Simulation summary

At the DFT-PBEsol level, TaNbAsP (Imm2) (+0.8% uniaxial strain along [010]) shows a cell volume per atom of 16.3 Å³ per atom.
According to DFT (r2SCAN), ScInC3N6 (R3c) has an orientationally averaged effective hole mass (harmonic average) of 1.204 m_0.
According to DFT-PBEsol, a sheet of VBr3 has a work function of 5.48 eV.
At the DFT-PBE level, RuNiGe2 (P4/mmm) (shear strain of +1.8% between the [110] and [001] directions) shows a computed bandgap of 0.00 eV.